| crystal | system | theory | remark | core-level O 1s binding energy (from the vacuum level of the adsorbate-free surface, calibrated to one measured line) [eV] | core-level O 1s binding-energy shift (relative to the substrate's own line) [eV] |
|---|---|---|---|---|---|
| α-cristobalite SiO2(101) with 4.9 single silanols per nm² | O atom (in C6H19HfInN3O2; bonded to H and In; accepting an H bond from O) of the adsorbed product of the step In-O-H* + Hf(NMe2)4 → In-O-Hf(NMe2)3* + HNMe2 (earlier: InMe3 binds at O-H and loses Me as CH4, then H2O replaces the grafted group's Me with OH, releasing CH4 (twice)), coverage 0.61 per nm² | PBEsol ΔSCF on r²SCAN+rVV10 geometries | its lab check passed, but had no case like this; the product may have lower forms | 537.33 | -0.61 |